Calculated properties

clean strained Ge(001)-(2×1), ε_∥ = −3.0%, neutral Bi atom on Ge's site, 1.20 nm² surface cell
functional: r²SCAN+rVV10
remark: includes a rearrangement of the surface
mean bond distance from Bi in the top atomic layer to neighbouring host atoms: 2.78 angstrom
mean nearest-neighbour Bi–host distance in the third atomic layer, below a dimer row: 2.89 angstrom